DFT results

We ran r²SCAN on YGaGe (No. 63) and found that its net magnetization is 0.0 μB per atom.
We ran r²SCAN on SrCa2Zn4ON4 (No. 160) and found that its net magnetization is 0.0 μB per atom.
When LiZr2Rh2AgSn2 (No. 160) is calculated with r²SCAN+rVV10, the net magnetization is 0.0 μB per atom.
When PbSn3Ge2Te6 (No. 156) is calculated with r²SCAN+rVV10, the net magnetization is 0.0 μB per atom.